r2SCAN+rVV10 predicts that a gain peak (mostly the symmetric Si-H stretch of SiH2 bonded to two Si) in the infrared difference spectrum (after less before, reacting groups only, field normal to the surface, 20 cm-1 line width) of the step Si2H6(g) → Si2H5* + H* (at the two atoms of one dimer (bare Si and bare Si)) on 2×1 reconstruction of clean Si₀.₅Ge₀.₅(001) (computational cell 2.5 nm² in area) (remark: the product may have lower forms) has a harmonic vibrational frequency of 2178 cm-1.
GGA-PBEsol predicts that W_Al substitutional defect at the Σ3 (112)/[11̄0] symmetric tilt GB in L1₂ Al₃Sc (areal solute density 0.61 atoms/nm²) (remark: not checked against measurements) has a ΔE_seg, most stable site, referenced to the like site in bulk Al₃Sc (negative for binding) of -0.50 eV.
r2SCAN+rVV10 gives the band of the Hf-O stretch of OH bonded to two Hf (mixed with the Hf-F stretch of F bonded to Hf and W; the higher in wavenumber of 2 such; one mode per cell) at the reacting site after the step O-H* + WF6 → O-WF5* + HF on hydroxyl-terminated monoclinic HfO₂(1̄11) with 2.3 terminal and 2.3 bridged OH per nm² (computational cell 1.3 nm² in area) (remark: not checked against measurements; other bonds also changed, which the equation doesn't show; the product may have lower forms; less sure, as it couples to atoms that were held) an integrated IR absorption intensity per cell, polarised along the surface normal of 4.0 km/mol.
r2SCAN+rVV10 predicts that the reaction Si-N + CH3OH → Si-OCH3 + H-N of one molecule with one Si-N bond in a-SiOCN (11 at.% H, Si₄₀O₄₀N₁₈C₁₀H₁₄ supercell) (at one 1.75 Å bond picked for a low product, with the attacked Si bonded to 2 O and 2 N, and the leaving N to 3 Si at angles of 125° and 126° to the bond, with the molecule beside it, before it reacts) (remark: the glass is a bond-switching model) has a r(Si_attacked–N_leaving) of 1.75 Å, a d(Si–O) between the attacked atom and the O from the molecule of 3.51 Å, a distance between the attacking molecule's oxygen and the transferring hydrogen of 0.97 Å and a N(leaving)–H(transferred) distance of 2.98 Å.
RPBE ΔSCF on r2SCAN+rVV10 geometries predicts that a surface Rh atom (bonded to 9 Rh, and to C and Ni of the adsorbate; 0.2 Å above the adsorbate-free surface's top heavy atom; one of 2 alike) beside the adsorbed product of the step Ni(CO)4 → Ni(CO)3* + CO* on bare Rh(111) (coverage 1.01 per nm²) (remark: its lab check passed, but had no case like this; the product may have lower forms) has a Rh 3d5/2 BE (vs. EF, one-point calibration to experiment) of 307.43 eV and a rhodium 3d5/2 core-electron binding energy shift (ΔCEBE) from the same level in the substrate of 0.21 eV.
r²SCAN gives Al3Zr [I4/mmm] (D023 structure) (remark: not checked against measurements) a bulk ballistic conductance per unit area along [110] at 300 K of 0.430 ×10¹⁵ S/m².
G0W0@ωB97X-D3(BJ)//ωB97X-D3(BJ) predicts that gaseous TeOF4 (name: tetrafluorooxotellurium) (remark: not checked against measurements) has a binding energy of occupied level 8 counted down from the HOMO, degenerate levels counted once of 18.5 eV, a binding energy of occupied level 9 counted down from the HOMO, degenerate levels counted once of 19.6 eV, a binding energy of occupied level 10 counted down from the HOMO, degenerate levels counted once of 23.3 eV, a binding energy of occupied level 11 counted down from the HOMO, degenerate levels counted once of 31.0 eV, a binding energy of occupied level 12 counted down from the HOMO, degenerate levels counted once of 37.9 eV and a binding energy of occupied level 13 counted down from the HOMO, degenerate levels counted once of 38.8 eV.
DD-PBE0 on r2SCAN geometries predicts that an extra Ni atom in amorphous TiSi2O6 (mean over cells' lowest sites) (remark: not checked against measurements; a learned potential made the glass; an electronic state is unsure) has a (+/0) thermodynamic transition level above the valence band edge of 5.93 eV.
r2SCAN+rVV10 on rev-vdW-DF2 geometries predicts that an ordered monolayer of the carboxylic acid C12H25NO2 (R-COOH → RCOO* + H*, R = 11-aminoundecyl, H* on a surface anion) on bare GaN(10-10) (remark: not checked against measurements; a small difference, which magnifies errors) has a differential reaction energy per molecule from 2.43 to 3.04 molecules/nm² (negative = favorable) of -4.7 eV and a differential reaction energy per molecule from 3.04 to 4.06 molecules/nm² (negative = favorable) of -3.2 eV.
DFT-LDA gives a parallel bilayer of CaI2 midway between AbC AbC and AbC BcA stacking (atomic planes listed from the bottom, A/B/C for anions and a/b/c for cations) (remark: not checked against measurements) a relative stacking energy (AbC AbC taken as zero) of 19.90 meV per unit cell and an interlayer spacing d (between the facing atomic planes) of 3.433 Å.
HSE06 on r2SCAN geometries predicts that an In atom (bonded to 5 O and 1 H; to 6 O without the defect; 2.18 Å from the defect) at an O vacancy holding one H (charge +1; as H on metal; the missing O was bonded to 3 In and 1 Ga; nearest metals Ga at 2.0 Å, In at 2.1 Å, In at 2.2 Å, In at 2.4 Å and In at 3.6 Å) in In-Ga-O in the amorphous phase (In:Ga at. ratio 3:1) (remark: such values missed their lab check, which had only other elements; a learned potential made the glass) has a quadrupole coupling constant C_Q of ¹¹⁵In of 233 MHz.
RPBE on r2SCAN geometries predicts that Cr diffusing by the vacancy mechanism in hexagonal MoC [P6̄m2, No. 187] (Mo sublattice, paired with V_Mo, rich limits at the elemental references or the onset of spontaneous vacancy formation, other compounds not considered) (remark: the same calculation in r2SCAN missed its lab check; diffusion in real samples may be far faster) has a Q with thermal equilibrium vacancies (Mo-rich limit) of 8.48 eV and a Q with thermal equilibrium vacancies (C-rich limit) of 8.11 eV.